Simulation summary

Formula	Space group	System	Functional	Remark	Result
intermetallic PtNi4Al5	P4/m, #83	-	EAM (force field)	doubtful: it relaxed to a cell whose proportions differ from the given one's by over 8%	lowest zone-centre optic mode frequency (negative when imaginary) -39.57 cm-1
CsB3S5	P1, #1	uniaxial [100] strain of +3%	optB88-vdW	doubtful	harmonic average of the effective mass of holes over crystal directions 2.189 m0